At the r²SCAN level, VBi3O7 (space group No. 2) shows a G-modulus of 27 GPa and an E-modulus of 64 GPa.